Calculated properties

## a bilayer of H-WSeTe (Se-W-Te from the bottom) on H-WSeTe (Te-W-Se from the bottom) midway between AbA BaB and AbA CbC stacking, sites lettered from the bottom, anions in capitals
r2SCAN+rVV10 results
remark: not checked against measurements
energy relative to AbA BaB stacking: 21.64 meV per unit cell
interlayer spacing between the facing atomic planes: 3.334 Å